Calculations on GSO (Gd2O5Si) with r2SCAN+rVV10 (remark: the magnetic order is undecided) yield a maximum local magnetic moment of 6.87 μ_B, a magnetisation μ0M of 0.00 T and an energy of the lowest non-ferromagnetic order relative to the ferromagnetic state of -2 meV per magnetic atom.
With DD-RSH-CAM with spin-orbit coupling, we obtain for Ba2LuH3O2 [Cccm] a computed DD-RSH-CAM Eg(min. direct) − Eg(fundamental) of 0.22 eV.
With r2SCAN+rVV10, we obtain for the (1 1 4) facet of BiIn2Sn [P4mm] a surface formation energy of 0.45 J/m².
With DFT-HSE06, we obtain for Ac6P5RbTe2 [R-3m] an E_form of -1.68 eV atom⁻¹.